DFT results

| formula | system | functional | remark | molecular adsorption energy (negative if bound) [eV] |
|---|---|---|---|---|
| bare Mo(110) slab | tetrakis(dimethylamido)hafnium adsorbed on a full inhibitor layer of bis(dimethylamino)dimethylsilane (bound by SiMe2(NMe2)2 → SiC6H17N2* + ½ H2; 2.0 per nm²), 1.54 nm² cell | r²SCAN+rVV10 | not checked against measurements | -0.68 |
| bare W(110) slab | dichlorobis(cyclopentadienyl)hafnium adsorbed on a full inhibitor layer of aniline (bound by aniline → C6H6N* + ½ H2; 2.0 per nm²), less one molecule per cell,, 1.48 nm² cell | rev-vdW-DF2//r²SCAN+rVV10 | not checked against measurements | -1.38 |